Calculated properties

PdCd2Au in Fmmm by WC (remark: doubtful: it includes the strain energy of another functional's geometry) -> PdAu$_3$–PdCd$_3$ mixing energy (I4/mmm endmembers as reference) -114.8 meV per atom